Calculated properties

HSE06-D3(BJ)//r2SCAN+rVV10 run on amorphous SiO2 with 4.1 OH per nm², bis(cyclopentadienyl)cobalt adsorbed on a full inhibitor layer of bis(dimethylamino)dimethylsilane (bound by SiMe2(NMe2)2 + H* → SiC4H12N* + C2H7N; 2.1 per nm²), less one molecule per cell,, 1.45 nm² cell (remark: not checked against measurements; one patch of a glass that a learned potential made; the reference layer relaxed to a lower form; the slab has a lower form) finished: energy of molecular adsorption, with negative values meaning bound = -0.75 eV